{"compound": "LiZrIrPb", "space_group": "F-43m", "method": "DFT-PBEsol", "lowest optical phonon at the zone centre (negative if imaginary) [cm⁻¹]": 134.7, "mean electronic relative permittivity": 18.96, "long-wavelength refractive index (mean over directions)": 4.354, "birefringence (extraordinary less ordinary index)": 0.000}
{"compound": "SrLaAg2P2", "space_group": "P-3m1", "method": "DFT-PBEsol", "density of states within about 0.2 eV of the Fermi level [states/eV per atom]": 0.381, "shear modulus (Hill average) [GPa]": 41.79, "Young's modulus (Hill average) [GPa]": 106.0, "elastic constant C11 [GPa]": 161.0, "elastic constant C12 [GPa]": 61.05, "elastic constant C13 [GPa]": 45.67}
{"compound": "NbZrTa2Si2", "space_group": "I4mm", "method": "r²SCAN+SOC", "computed band gap [eV]": 0.00}
{"compound": "AgTaCl6", "space_group": "R-3", "method": "HISS", "lowest optical phonon at the zone centre (negative if imaginary) [cm⁻¹]": 37.91}
{"compound": "Ga3AlN2P2", "space_group": "Amm2", "method": "HISS", "computed band gap [eV]": 0.85}
{"compound": "BaHgAsH", "space_group": "P4/nmm", "system": "(001) in-plane biaxial strain of -1.5%, no out-of-plane cell relaxation", "method": "DFT-PBEsol", "lowest optical phonon at the zone centre (negative if imaginary) [cm⁻¹]": 42.51}
{"compound": "InGaBP3", "space_group": "P3m1", "method": "WC", "remark": "doubtful: the gap is so narrow that the bands may be inverted", "hole mass (harmonic mean over directions) [m_e]": 0.180}
{"compound": "ordered In0.6Al0.4Sb", "space_group": "Imm2", "method": "DFT-r2SCAN", "energy of formation [eV per atom]": -0.25}
{"compound": "GePb2C2Sn", "space_group": "P3m1", "method": "DFT (LDA)", "remark": "without LO-TO splitting", "top optical phonon [cm⁻¹]": 580}
{"compound": "Au2CdSnS3Te", "space_group": "Cm", "method": "DFT-r2SCAN", "energy of formation [eV per atom]": -0.27}
{"compound": "Sc3C2", "space_group": "R-3m", "system": "with the lattice vectors of Sc3N2", "method": "DFT-HSE06", "density of states within about 0.2 eV of the Fermi level [states/eV per atom]": 0.268}
{"compound": "YScGaN3", "space_group": "P3m1", "system": "uniaxial strain ε = +1% along [1-100]", "method": "DFT-r2SCAN", "computed smallest direct gap [eV]": 2.177}
{"compound": "LuTaS4", "space_group": "C2/c", "method": "DFT-r2SCAN", "density [g/cm³]": 6.378, "mean distance to the nearest neighbour [Å]": 2.423, "lattice constant a [Å]": 7.785, "lattice constant b [Å]": 13.37, "lattice constant c [Å]": 6.070, "β of the conventional cell [°]": 127.0}
{"compound": "CaGeAs2", "space_group": "I-42d", "method": "OFR2", "hole mass (harmonic mean over directions) [m_e]": 0.252}
{"compound": "GeCu2O4", "space_group": "Fddd", "system": "ε_biax = +2% in the (110) plane", "method": "DFT-r2SCAN", "lowest optical phonon at the zone centre (negative if imaginary) [cm⁻¹]": 107.2}
{"compound": "Hf2VMoGa2", "space_group": "P-4m2", "method": "DFT-PBEsol", "lowest optical phonon at the zone centre (negative if imaginary) [cm⁻¹]": 94.03}